{"formula": "(HfO2)0.887(SiO2)0.082(Lu2O3)0.031 glass", "xc": "r²SCAN with HSE06's shift", "remark": "a learned potential made the glass", "calculated Tauc band gap [eV]": 5.50, "real part of the refractive index at 633 nm": 2.038}
{"formula": "Ge8Sb35Se57 glass (at.%)", "xc": "r²SCAN with HSE06's shift", "remark": "a learned potential made the glass; this method failed a lab check: Tauc gap, between like materials", "calculated Tauc band gap [eV]": 1.18}
{"formula": "amorphous Al61Si39 oxynitride with 12% N", "xc": "r²SCAN with HSE06's shift", "remark": "a learned potential made the glass", "calculated Tauc band gap [eV]": 5.54, "real part of the refractive index at 633 nm": 1.659}
{"formula": "La2O3–Al2O3 glass (54 mol% La2O3, 46 mol% Al2O3)", "xc": "r²SCAN with HSE06's shift", "remark": "a learned potential made the glass", "calculated Tauc band gap [eV]": 5.62, "real part of the refractive index at 633 nm": 1.897}
{"formula": "amorphous Ta10Te90 oxide", "xc": "r²SCAN with HSE06's shift", "remark": "a learned potential made the glass", "calculated Tauc band gap [eV]": 3.67, "real part of the refractive index at 633 nm": 2.221}
{"formula": "(Al2O3)0.7(P2O5)0.3 glass", "xc": "r²SCAN with HSE06's shift", "remark": "a learned potential made the glass", "calculated Tauc band gap [eV]": 6.39, "real part of the refractive index at 633 nm": 1.600}
{"formula": "(Al2O3)0.437(SiO2)0.413(P2O5)0.151 glass", "xc": "r²SCAN with HSE06's shift", "remark": "a learned potential made the glass", "calculated Tauc band gap [eV]": 6.53, "real part of the refractive index at 633 nm": 1.559}
{"formula": "(Ta2O5)0.512(ZrO2)0.425(La2O3)0.063 glass", "xc": "r²SCAN with HSE06's shift", "remark": "a learned potential made the glass", "calculated Tauc band gap [eV]": 4.79, "real part of the refractive index at 633 nm": 2.143}
{"formula": "Ge27As19Te54 glass (at.%)", "xc": "r²SCAN with HSE06's shift", "remark": "a learned potential made the glass; this method failed a lab check: Tauc gap, between like materials", "calculated Tauc band gap [eV]": 0.596}
{"formula": "(SnO2)0.779(MgO)0.195(Ga2O3)0.026 glass", "xc": "r²SCAN with HSE06's shift", "remark": "a learned potential made the glass", "calculated Tauc band gap [eV]": 2.36, "real part of the refractive index at 633 nm": 2.033}
{"formula": "(Ta2O5)0.183(TeO2)0.817 glass", "xc": "r²SCAN with HSE06's shift", "remark": "a learned potential made the glass", "calculated Tauc band gap [eV]": 3.65, "real part of the refractive index at 633 nm": 2.168}
{"formula": "Hf0.57Al0.43O1.19N0.4 glass", "xc": "r²SCAN with HSE06's shift", "remark": "a learned potential made the glass", "calculated Tauc band gap [eV]": 3.97, "real part of the refractive index at 633 nm": 2.097}